First-principles data

We ran HSE06 on an O vacancy with added H near the interface of amorphous ZrO2 on amorphous Al2O3 (1.8 Å into the amorphous ZrO2 from interface 1) (remark: one site in one model; not checked against measurements) and found that its E_bind (> 0 if bound) relative to interstitial H 5.8 Å into amorphous ZrO₂, EF at CBM (a-ZrO₂) is -0.17 eV.

When the sublimation 1/2 Al2(NMe2)4(Me)2(s) → AlC5H15N2(g) (molecular crystal, space group P21/c, 4 formula units per primitive cell, hypothetical packing copied from the Ga analogue, an ordered model of a disordered crystal) is calculated with rev-vdW-DF2 (remark: this method missed its lab check on differences between like compounds), the zero-point energy change on sublimation is -5.7 kJ/mol.

When the etch step (*Ge)(*GeH)2GeF + HF(g) + H2O(g) → (*GeH)2GeF2 + *GeH + H2O(g) (HF breaking the Ge-Ge back bond, with H2O as the proton's relay) on Ge(110) surface with each topmost Ge atom bonded to one H atom (1.36 nm² slab model) is calculated with HSE06-D3(BJ)//r2SCAN+rVV10 (remark: its k-points omit Γ, so the gap may be too wide), the calculated electronic gap of the starting thin slab model, counting surface states is 2.48 eV, the highest occupied level of the slab relative to the vacuum level before reaction is -5.36 eV, the lowest unoccupied level of the slab relative to the vacuum level before reaction is -2.88 eV, the calculated thin-slab band gap including surface states after the reaction step and removal of any gaseous product is 2.49 eV, the slab HOMO energy vs. vacuum after reaction, with any gas-phase product removed is -5.75 eV and the vacuum-aligned lowest unoccupied level of the product slab, free of gaseous products is -3.25 eV.

When F⁻-assisted Ge–Si bond oxidation by H₂O₂ in water for the GeH(SiH₃)₂-SiH₃ cluster model of SiGe (nonconcerted oxidation, 3 additional explicit H₂O, 1 M preformed etchant complex) is calculated with r2SCAN-D4/SMD//B3LYP-D4 (remark: this method missed its lab check; the change with temperature is unreliable; ωB97M-V's barriers for Ge and SiGe are far above those from measured etch rates), the log10 k (Eyring, per bond, k in s⁻¹, 80 °C, 1 M preassociated etchant) is 2.5.

When a Zn atom (bonded to 3 O; to 4 O without the defect; 2.82 Å from the defect) at an O vacancy with one H 3.7 Å away (charge -1; as H on metal; the missing O was bonded to 4 Zn; the metals nearest to the vacant site are Zn at 1.3 Å, Zn at 1.7 Å, Zn at 1.7 Å, Zn at 2.8 Å and In at 3.3 Å) in non-crystalline In-Zn oxide of metal composition In:Zn = 1:3 is calculated with r2SCAN (remark: not checked against measurements; a learned potential made the glass; it may ionize in a larger cell; metals trap two of the electrons, and in HSE06 such forms are almost never as stable as charge +1; includes a lasting rearrangement of the glass; without the cell's charged background, about 0.2 eV higher per unit of positive charge; with the core hole its sign may differ), the initial-state Zn 1s core-level binding energy shift relative to the Zn average in the defect-free film is 0.20 eV and the initial-state zinc 1s core-electron binding energy minus that of the same atom without the defect is 0.50 eV.

When Ti–O bond cleavage in Ti(OH)₂F-OTi(OH)₃ (a cluster model of TiO₂) by OH⁻ in aqueous solution (hydrolytic pathway, 1 M etchant, 3 added explicit waters) is calculated with ωB97M-V/SMD//B3LYP-D4 (remark: this method missed its lab check; includes the metal's uptake of water; the metal may hold too few waters; forms with a further bridge, which can be much lower, were left out), the electronic energy of the reactant complex relative to the isolated reactants is -150.7 kJ/mol and the electronic energy change from isolated reactants to the transition state for titanium–oxygen bond cleavage is -112.4 kJ/mol.

When an Y dopant on a Hf site next to H in an interstitial position in hafnia in No. 29 (charge +1, C1 symmetry, local vibrational mode: the highest of 2, mainly a stretch of O-H) is calculated with r2SCAN, the change in harmonic wavenumber upon deuteration at the defect's H site is -984.8 1/cm, the harmonic frequency ratio r = ω(H)/ω(D) for deuterium substitution of the defect's hydrogen is 1.376 and the Δω_harm (¹⁶O → ¹⁸O at an O site 0.97 Å from the defect H) is -11.1 1/cm.

We ran optB88-vdW//rev-vdW-DF2 on (CH₃)₂NNH₂ adsorbed on the Mo(110) surface precovered with 2.9 × 10^14 (CH₃)₃CN/cm² (lateral cell area: 1.75 nm²) (remark: the same calculation in rev-vdW-DF2 missed its lab check on clean surfaces; the clean surface's cell may differ in width) and found that its change in E_ads with respect to the pristine surface (positive = less strongly bound) is 1.19 eV.

When fluorine incorporated in place of oxygen in an amorphous oxide of In, Ga and Zn in the atomic ratio 10:1:1 (site bonds in the undoped host: Ga–O 1.83 Å, Zn–O 1.94 Å, In–O 2.13 Å, EF = E_VBM + Eg, atomic references ½F₂ and ½O₂) is calculated with HSE06 (remark: a learned potential made the glass; not checked against measurements; one site in one model; may include the glass's own relaxation; includes a lasting rearrangement of the glass), the charged-state formation energy (q = +1) is -1.96 eV.

When cadmium telluride in No. 216 (under uniaxial compression along [110], all other stress components relaxed) is calculated with r2SCAN (remark: on a k-mesh that may miss the band edges; past the first instability in r2SCAN), the calculated band-gap energy at 24% strain in compression is 0.00 eV.

We ran PBEsol (partly with r2SCAN force constants) + T-matrix and Boltzmann transport on a Fe dopant on a Zr site in monoclinic zirconium dioxide (defect conc. 1E20/cm3, q = -1, 5 unpaired e⁻, excl. free-carrier scattering) (remark: the same calculation in r2SCAN missed its lab check on dopants that give free carriers; leaves out scattering by the defect's spin or reorientation; the host's anharmonic force constants fit less well than usual) and found that its average inverse relaxation time for phonon-defect scattering at 1.5 THz (mass term only) is 0.077 ns⁻¹, its average inverse relaxation time for phonon-defect scattering at 2 THz (mass term only) is 0.24 ns⁻¹, its average inverse relaxation time for phonon-defect scattering at 3 THz (mass term only) is 1.6 ns⁻¹, its average inverse relaxation time for phonon-defect scattering at 4 THz (mass term only) is 5.1 ns⁻¹, its average inverse relaxation time for phonon-defect scattering at 6 THz (mass term only) is 19 ns⁻¹ and its average inverse relaxation time for phonon-defect scattering at 8 THz (mass term only) is 23 ns⁻¹.

We ran HSE06 on r2SCAN geometries on interstitially incorporated Ga in amorphous ZrO₂ (average of the lowest-energy sites of the cells) (remark: not checked against measurements; a learned potential made the glass; a charge between them is left out, as it didn't stay on the guest) and found that its ε(+1/+3) − Ev is 3.77 eV.

When the interstitial-interstitial H–O complex in ruthenium aluminide in No. 221 (CsCl structure, 108-atom host supercell) is calculated with PBEsol on rescaled r2SCAN geometries (remark: not checked against measurements; only an order of magnitude, with no vibrational entropy), the equilibrium log₁₀[c_pair/(c1 c2)] in dilute solution at 100 °C (c1 and c2 for unpaired atoms, all concentrations per host atom) is 0.6 and the equilibrium log₁₀[c_pair/(c1 c2)] in dilute solution at 400 °C (c1 and c2 for unpaired atoms, all concentrations per host atom) is 0.5.

When CH3Br adsorbed on W(110) is calculated with optB88-vdW//rev-vdW-DF2 (remark: the same calculation in rev-vdW-DF2 missed its lab check on binding energies), the harmonic Gibbs free energy of adsorption at 10 Pa and 200 °C is 0.28 eV, the harmonic Gibbs free energy of adsorption at 10 Pa and 300 °C is 0.50 eV and the harmonic Gibbs free energy of adsorption at 10 Pa and 400 °C is 0.72 eV.

When F on O's site next to Sc on Mg's site in MgO in Fm-3m (charge +1, spin 1/2, about C2v symmetry, nucleus: Sc with 5 O at 2.12 to 2.20 Å and 1 F at 2.26 Å, part of the defect and with the most spin) is calculated with HSE06 (remark: transition-metal guests' couplings missed their lab check; the orbital term is left out, and may be large), the smallest-magnitude principal value of the ⁴⁵Sc hyperfine tensor is -96.8 MHz, the eigenvalue of the hyperfine matrix A(⁴⁵Sc) with the middle absolute value is -98.7 MHz, the largest-magnitude principal value of the ⁴⁵Sc hyperfine tensor is -222 MHz and the core-polarisation contribution to A_iso(⁴⁵Sc) is -152 MHz.

We ran ωB97X-D3(BJ) on the reaction of MoO(OH)₂Cl₂ with H₂O to form MoO(OH)₃Cl and HCl in the gas phase and found that its length of the newly formed Mo–O bond in the first product is 1.87 angstrom, its MBO(Mo–O) for the new bond in the first product is 1.03, its charge on Mo in the first product from Hirshfeld population analysis is 0.99 e, its new H–Cl bond length in the second product is 1.28 angstrom and its BO_Mayer(H–Cl) of the new bond in product 2 is 0.99.

When the gas-phase ion-pair formation e⁻ + TiF(NMe2) → TiF⁻ + NMe2⁺ (rearranged) + e⁻ is calculated with B2GP-PLYP-D3(BJ)//ωB97X-D3(BJ) (remark: not checked against measurements), the 0 K thermochemical limit for the reaction is 8.42 eV.

When a Ca dopant on a Ga site next to a Ga vacancy in hexagonal gallium nitride (spin-polarized, total moment 2 μB at charge state +2 and 1 μB at charge state +1) is calculated with HISS (remark: the same atoms are lower as another defect), the mass-weighted lattice relaxation ΔQ between the +2 and +1 charge states is 2.19 amu^½ Å and the maximum displacement of any atom between the q = +2 and q = +1 geometries is 0.19 angstrom.

When one argon atom introduced into the amorphous Ti₃₇Al₂₇C₃₆ structure (in one cell, at the most stable site, with nearby atoms Al 2.72, Ti 2.78, Ti 2.90, C 2.94, Al 3.07, C 3.08, C 3.08, Ti 3.22, Ti 3.55 Å away) is calculated with r2SCAN (remark: a most stable site has a host atom moved to another place, and a lower one may have been missed; a learned potential made the glass), the Bader charge on Ar is -0.20 e, the estimated argon partial volume v_Ar is 17.9 Å3 and the largest displacement magnitude among host atoms (on Al) is 3.25 angstrom.

When the reaction Ga-O-H* + TiCl4 → Ga-O-TiCl3* + HCl (next cycle's ligand exchange; following O-H* + GaMe3 → O-GaMe2* + CH4 and then O-GaMe2* + H2O → O-GaMe(OH)* + CH4 and then O-GaMe(OH)* + H2O → O-Ga(OH)2* + CH4; the grafted Ga is bonded to one O and one OH of the surface) on α-cristobalite SiO₂(101) surface with 4.9 single silanol groups/nm² (lateral cell size 1.63 nm²) is calculated with r2SCAN+rVV10 (remark: the starting surface has a lower form), the energy of the slab's highest occupied state with respect to vacuum after reaction and desorption of any gaseous byproduct is -8.32 eV, the lowest unoccupied energy level of the product slab with respect to vacuum, without any gaseous by-product is -4.25 eV and the μ_after − μ_before for the surface in this step (per cell, outward component, without any gaseous product) is -0.37 e Å.

We ran r2SCAN+rVV10 on rescaled rev-vdW-DF2 geometries on outward diffusion of O at the Mo/Si-terminated tetragonal MoSi₂(110) surface (1.9 O nm⁻², initial state: lowest-energy site 2.15–4.3 Å deep, final state: lowest-energy site ≤ 2.15 Å deep) (remark: not checked against measurements) and found that its overall barrier height excluding zero-point energy is 0.86 eV.

We ran r2SCAN on the interstitial-interstitial C–O complex in rhodium metal in No. 225 (supercell, N_sites = 108) (remark: not checked against measurements; may not be converged with the cell's size) and found that its binding energy of the lowest-energy configuration found (positive = attractive) is 0.023 eV.

We ran HSE06 on r2SCAN geometries on Zn₂SnO₄ (P₄₁₂₂) with 6.25% of the Zn sites occupied by Zr (1.5×10²¹ cm⁻³) (periodically repeated neutral dopants, site with 6 O neighbors and point symmetry 2, r2SCAN lattice constants of the pristine host, no SOC) (remark: this method missed its lab check; another form is close in energy, and other methods may prefer it) and found that its calculated carrier-induced bandgap shift at matched electron density (undoped host, uniform neutralising background) is -0.282 eV, its optical bandgap increase of the undoped host with as many excess electrons in a homogeneous neutralizing background is 1.789 eV, its conductivity effective mass of the undoped host with an equal electron concentration in jellium is 0.537 m_0 and its bare plasma energy of the jellium-doped host at the same electron density is 2.82 eV.

When wurtzite AlN with Ca on 16.7% of the cation sites and Si on 16.7% of the cation sites ((0001) film at +2% biaxial strain, one quasi-random Al32Ca8Si8N48 cell, uniform polarization reversal through the layered hexagonal structure) is calculated with PBEsol (remark: the same calculation in r2SCAN+rVV10 missed its lab check; real films switch at far lower fields), the intrinsic coercive field from max. dE/dP along the path, forward switching is 30.6 MV/cm and the intrinsic switching field from the maximum slope of the energy path, backward is 31.1 MV/cm.